DFT results

- Mn<sub>4</sub>TaZr (space group #160): r2SCAN elastic tensor component C<sub>12</sub> 0.2 GPa
- Ga<sub>2</sub>CoLa<sub>3</sub> (space group #15): r2SCAN elastic tensor component C<sub>46</sub> 2.4 GPa
- Ca6PtSb2 (space group P-62m): r²SCAN+rVV10 elastic tensor component C<sub>11</sub> 72.3 GPa, elastic tensor component C<sub>12</sub> 31.7 GPa, elastic tensor component C<sub>13</sub> 27.3 GPa, elastic tensor component C<sub>33</sub> 74.7 GPa, elastic tensor component C<sub>44</sub> 21.4 GPa
- Mn<sub>3</sub>Cr<sub>3</sub>B<sub>8</sub> (space group #25): r2SCAN elastic tensor component C<sub>11</sub> 387 GPa, elastic tensor component C<sub>13</sub> 124 GPa
- Sr3Ag2Au4 (space group C2/m): r2SCAN elastic tensor component C<sub>55</sub> 24.3 GPa, elastic tensor component C<sub>15</sub> -9.0 GPa, elastic tensor component C<sub>35</sub> -11.6 GPa
- Ga<sub>5</sub>Zn<sub>3</sub>Sr<sub>2</sub> (space group #115): r2SCAN elastic tensor component C<sub>44</sub> 21.0 GPa
- Y3NiSi3 (space group C2/m): r2SCAN elastic tensor component C<sub>15</sub> -6.3 GPa, elastic tensor component C<sub>25</sub> 3.9 GPa, elastic tensor component C<sub>35</sub> 0.3 GPa
- Ga<sub>3</sub>Cu<sub>4</sub>PdLa<sub>2</sub> (space group #115): r2SCAN elastic tensor component C<sub>44</sub> 19.3 GPa
- AgLa<sub>4</sub>Te<sub>2</sub>Se (space group #10): r²SCAN+rVV10 elastic tensor component C<sub>35</sub> -1.0 GPa
- In<sub>4</sub>Ba (space group #2): r2SCAN elastic tensor component C<sub>35</sub> 0.3 GPa
- AlMn<sub>3</sub>Zr<sub>2</sub> (space group #12): r2SCAN elastic tensor component C<sub>46</sub> 5.5 GPa
- Ni<sub>3</sub>MgB (space group #221): r2SCAN elastic tensor component C<sub>44</sub> 46.5 GPa